Calculated properties

[AM05] Al2TaNbO8 [C2], neutral Al vacancy (site 1 of 2), vs. pure elements, 24 atoms/cell (remark: doubtful: it includes the strain energy of another functional's geometry): defect formation energy = 11.8 eV
[r²SCAN] Y2PtAl [P4/mmm], neutral antisite Y on the Al sublattice, vs. pure elements, 32 atoms/cell: defect formation energy = 1.6 eV
[PBEsol] Nb2Fe [I4/mmm], neutral antisite Fe on the Nb sublattice, 27-atom host supercell, Nb-rich regime: defect formation energy = 0.2 eV
[MACE-MPA-0 (machine-learned potential)] BaScP2O8 [P-3m1], neutral P vacancy, vs. pure elements, 36 atoms/cell: defect formation energy = 12.7 eV